At the r2SCAN+rVV10//rev-vdW-DF2 level, adsorbed H atom on δ-phase Ni2Si(100) (setting b < a < c) with Ni termination and a precoverage of 6.7 I per nm² (1.05 nm² cell) (remark: the same calculation in rev-vdW-DF2 missed its lab check on clean surfaces) shows a ΔE_form, H2(g) reference of -0.26 eV and an E_ads − E_ads(clean surface), positive if weaker of 0.08 eV. According to RPBE//rev-vdW-DF2, CHCHCCHCHCHCCO adsorbed on the Rh (100) facet (remark: the same calculation in rev-vdW-DF2 missed its lab check) has a ΔE_form with CH4, H2O and H2 gases as the energy reference of 10.17 eV. According to HISS, an O vacancy near the interface of amorphous Al2O3 on β-Ga2O3(-201) (1.1 Å into the amorphous Al2O3 from interface 1, at a site bonded to 3 Al, Fermi level at the VBM of β-Ga2O3, against O2 molecules) (remark: one site in one model; not converged with the cell's size; a lower structure may be missing; not checked against measurements) has a formation energy of the +2 charge state of -1.62 eV. According to DD-PBE0, interstitial oxygen in amorphous indium gallium zinc oxide (In:Ga:Zn = 2:1:2) (at a site where it rests at charge 0 as a peroxide ion, with O bonded to Zn at 1.95 Å, In at 2.14 Å, and O bonded to In at 2.17 Å, In at 2.34 Å, Fermi level at the conduction band minimum, against ½O2) (remark: a learned potential made the glass; not checked against measurements, and a related check on crystals missed; a single hole may be bound too weakly; one site in one model) has an energy required to form the defect in charge state -1 of 0.29 eV. According to rev-vdW-DF2, the H adatom on Al/Rh-terminated RhAl(110) at an initial Cl coverage of 6.9 nm⁻² (1.01 nm² cell) (remark: this method missed its lab check on clean surfaces) has a ΔE_form, H2(g) reference of -0.31 eV and an E_ads − E_ads(clean surface), positive if weaker of 0.19 eV. According to rev-vdW-DF2, Hf(N(CH3)2)2Cp adsorbed on the Hf/N-terminated HfN(100) surface (remark: this method missed its lab check) has a formation energy ΔEf with respect to solid hafnium and gaseous CH4, NH3 and H2 of 5.18 eV. At the hybrid DFT (HSE06) level, Sn_In defect near the interface between amorphous Al2O3 and the amorphous In3GaZn2O8 beneath it (6.6 Å into the amorphous In3GaZn2O8 from interface 1, at a site bonded to 6 O, Fermi level at the VBM of amorphous In3GaZn2O8, against grey Sn and tetragonal In) (remark: one site in one model; a hybrid's energy for a metal is a doubtful reference; not checked against measurements) shows a formation energy of the +1 charge state of -2.59 eV. According to hybrid DFT (HSE06), Cl on O's site in amorphous Ga-Zn oxide (Ga:Zn = 5:1) (at an O site originally bonded to Ga at 1.81 Å, Ga at 1.92 Å, Zn at 2.02 Å, Fermi level at the conduction band minimum, against ½Cl2 and ½O2) (remark: a learned potential made the glass; not checked against measurements; one site in one model; the ion has left its site, so it's more like an interstitial near a neutral vacancy; includes a lasting rearrangement of the glass) has an energy required to form the defect in charge state -1 of 3.16 eV. At the HISS level, interstitial O near the interface of monoclinic ZrO2(001) on amorphous SiO2 (2.4 Å into the monoclinic ZrO2 from interface 1, bonded to 1 O at charge +2, bonded to 1 Si + 1 Zr at charge -2, Fermi level at the VBM of monoclinic ZrO2, against O2 molecules) (remark: one site in one model; the defect moves or rebonds away from this site; not checked against measurements) shows a formation energy of the +1 charge state of -0.78 eV, a formation energy of the 0 charge state of 0.89 eV, a formation energy of the -1 charge state of 3.94 eV and a formation energy of the -2 charge state of 6.42 eV. At the RPBE//rev-vdW-DF2 level, CH2(ads) on F-precovered Ru(0001) with an F areal density of 11.8 × 10^14 cm⁻² (1.02 nm² cell) (remark: the same calculation in rev-vdW-DF2 missed its lab check on clean surfaces) shows a formation energy ΔEf with respect to gaseous CH4 and H2 of 1.96 eV and an E_ads − E_ads(clean surface), positive if weaker of 1.02 eV. At the hybrid DFT (HSE06) level, Ga_Hf defect near the interface between amorphous HfO2 and the amorphous InGaZnO4 beneath it (0.6 Å into the amorphous HfO2 from interface 2, at a site bonded to 8 O, Fermi level at the VBM of amorphous InGaZnO4, against α-Ga and hcp Hf) (remark: one site in one model; a hybrid's energy for a metal is a doubtful reference; not checked against measurements) shows a formation energy of the +1 charge state of 5.56 eV, a formation energy of the 0 charge state of 7.28 eV and a formation energy of the -1 charge state of 8.73 eV. According to RPBE//rev-vdW-DF2, adsorbed atomic N on (110)-oriented molybdenum precovered with 2.3 × 10¹⁴ EtCp ligands/cm² (1.75 nm² cell) (remark: the same calculation in rev-vdW-DF2 missed its lab check on clean surfaces) has a formation energy ΔEf with respect to gaseous NH3 and H2 of -0.46 eV. At the rev-vdW-DF2 level, CHOH adsorbed on Ir(211) precovered with 1.6 acac per nm² (1.82 nm² cell, acac: acetylacetonate) (remark: this method missed its lab check on clean surfaces; the layer has a lower arrangement that the search missed; the search may have missed a lower arrangement of the layer) shows a ΔE_form with CH4, H2O and H2 gases as the energy reference of 0.45 eV. At the HISS level, interstitial O in amorphous In-Ga-O with an In/Ga atomic ratio of 1/5 (at a site where it rests at charge 0 as a peroxide ion, with O bonded to Ga at 1.87 Å, Ga at 2.12 Å, and O bonded to Ga at 1.89 Å, Fermi level at the conduction band minimum, against ½O2) (remark: a learned potential made the glass; not checked against measurements, and a related check on crystals missed; one site in one model; includes a lasting rearrangement of the glass) shows an energy required to form the defect in charge state -2 of -2.84 eV. At the rev-vdW-DF2 level, CHCHC(CC)CC adsorbed on Al/Ru-terminated RuAl(110) (remark: this method missed its lab check) shows a formation energy ΔEf with respect to gaseous CH4 and H2 of 9.48 eV. According to HISS, interstitial O near the interface of monoclinic HfO2(001) on amorphous SiO2 (2.1 Å into the monoclinic HfO2 from interface 1, bonded to 1 O at charge +2, bonded to 1 Hf + 2 Si at charge -2, Fermi level at the VBM of monoclinic HfO2, against O2 molecules) (remark: one site in one model; includes a wider rearrangement of the stack; the defect moves or rebonds away from this site; its depth differs with its charge; not checked against measurements) has a formation energy of the +2 charge state of -3.99 eV.